Computed values

With DFT-PBEsol, we obtain for orthorhombic perovskite magnesium metagermanate a B0 of 201 GPa. Experiment gives it a bulk modulus of 229 GPa (perovskite).

Calculations on ZrOsCoGa in F-43m with optPBE-vdW yield a B0 of 187 GPa.

With PET-OMAD-S (machine-learned potential), we obtain for K₂Cu₂STe in Amm2, no. 38 a B0 of 17 GPa.

Calculations on Ni3AuSn2Sb in Cm with MACE-MPA-0 (machine-learned potential) yield a B0 of 95 GPa.

Calculations on palladium monogermanide (PdGe) in Cmcm, no. 63 (lattice fixed to that of PdSb) with DFT-PBEsol yield a B0 of 42 GPa.

With N12, we obtain for YGeTaO6 in P312 a B0 of 168 GPa.

Calculations on titanium nitride (TiN) in P6̄m2, no. 187 with DFT-r2SCAN yield a B0 of 263 GPa. As measured, TiN (Fm-3m) has a bulk modulus of 270 GPa (polycrystal, 298 K).

Calculations on DyPd₅Ge₂ in Immm, no. 71 with PET-OMat-S (machine-learned potential) yield a B0 of 132 GPa.